Computed values

We ran PBEsol on the (010) surface of IrAl3 [C2/m] (5.8 Å film) and found that its DOS near EF (about ±0.2 eV) is 0.447 states/eV per atom.
When a (111) thin film of CeSn3 intermetallic (thickness ≈ 8 Å, La substituted for the outermost Ce) is calculated with PBE (remark: doubtful), the DOS near EF (about ±0.2 eV) is 0.842 states/eV per atom.
When a (110) slab of MnAuZn2 intermetallic [#123] (film thickness 7.8 Å) is calculated with PBEsol, the DOS near EF (about ±0.2 eV) is 0.581 states/eV per atom, the spin polarization near the Fermi level is -37.48 % and the largest atomic spin magnetic moment is 3.409 μ_B.
When a (110) slab of FeMn intermetallic [#221] (film thickness 5.9 Å) is calculated with MS2 (remark: doubtful: the cells may differ in a second way, such as a distortion that only some of them made, so their differences needn't come from the stated change), the DOS near EF (about ±0.2 eV) is 1.012 states/eV per atom.
When a (001) slab of nickel silicide NiSi [#59] (film thickness 9.4 Å) is calculated with PW91, the DOS near EF (about ±0.2 eV) is 0.303 states/eV per atom.
We ran PBEsol on a (111) slab of LiAu3 intermetallic [#221] (film thickness 9.2 Å) (remark: doubtful) and found that its DOS near EF (about ±0.2 eV) is 0.300 states/eV per atom.
We ran PBE on a (0001) slab of ordered In0.25Al0.75 [#194] (film thickness 12.8 Å) and found that its DOS near EF (about ±0.2 eV) is 0.465 states/eV per atom.
When a (110) slab of MoSi2-type Pd2Hf (film thickness 4.8 Å) is calculated with PBE, the DOS near EF (about ±0.2 eV) is 0.631 states/eV per atom.
When MnBi2P2I2 [R-3m] is calculated with LDA (remark: doubtful), the DOS near EF (about ±0.2 eV) is 0.197 states/eV per atom and the spin polarization near the Fermi level is -16.53 %.
When tetragonal WSi2 [I4/mmm] is calculated with vdW-DF-C09, the DOS near EF (about ±0.2 eV) is 0.085 states/eV per atom.
When the (010) surface of TiNbGe2 [Cmmm] (4.7 Å film) is calculated with PBEsol, the DOS near EF (about ±0.2 eV) is 0.708 states/eV per atom.
When the titanium niobium nitride Ti2NbN3 [#139] is calculated with WC, the DOS near EF (about ±0.2 eV) is 0.419 states/eV per atom.
When an atomically thin sheet of titanium molybdenum telluride TiMoTe4 [#31] (1-layer) is calculated with rev-vdW-DF2, the DOS near EF (about ±0.2 eV) is 0.759 states/eV per atom.
When a (0001) film of FeRu3 (about 8 Å thick, with Pd for the outermost Fe) is calculated with PBE, the DOS near EF (about ±0.2 eV) is 1.087 states/eV per atom, the spin polarization near the Fermi level is 0.89 % and the largest atomic spin magnetic moment is 1.065 μ_B.
When a (110) slab of nickel oxide NiO [#225] (film thickness 4.3 Å) is calculated with rev-vdW-DF2 (remark: doubtful), the DOS near EF (about ±0.2 eV) is 0.593 states/eV per atom.
When a (100) slab of yttrium iridium cobalt silicide YIrCoSi2 [#119] (film thickness 9.9 Å) is calculated with PBEsol, the DOS near EF (about ±0.2 eV) is 0.666 states/eV per atom.
We ran PBE on a (110) slab of ordered Hf0.5Ti0.5N [#123] (film thickness 6.6 Å) and found that its DOS near EF (about ±0.2 eV) is 0.427 states/eV per atom.
We ran LDA on Ag5In3 intermetallic [#164] and found that its DOS near EF (about ±0.2 eV) is 0.351 states/eV per atom.
We ran r2SCAN on a (010) film of FeNiB2 (about 9 Å thick (on the ordered crystal's own axes)) and found that its DOS near EF (about ±0.2 eV) is 0.373 states/eV per atom.
When Fe2CoNi [P4/mmm] is calculated with PBEsol (remark: doubtful: the cell's symmetry or starting geometry may have kept it from a lower structure), the DOS near EF (about ±0.2 eV) is 1.184 states/eV per atom, the spin polarization near the Fermi level is -75.88 % and the largest atomic spin magnetic moment is 2.663 μ_B.
When the molybdenum rhenium sulfide MoReS4 [#8] is calculated with LDA, the DOS near EF (about ±0.2 eV) is 0.437 states/eV per atom.
When a (001) slab of body-centered cubic Mo (film thickness 7.8 Å) is calculated with WC, the DOS near EF (about ±0.2 eV) is 1.391 states/eV per atom.
We ran PBE on a (111) slab of GdPt3 intermetallic [#221] (film thickness 11.8 Å) and found that its DOS near EF (about ±0.2 eV) is 0.871 states/eV per atom, its spin polarization near the Fermi level is 2.45 % and its largest atomic spin magnetic moment is 6.944 μ_B.
When a (100) slab of Ni2Cu3 intermetallic [#12] (film thickness 3.6 Å) is calculated with PBEsol, the DOS near EF (about ±0.2 eV) is 1.268 states/eV per atom.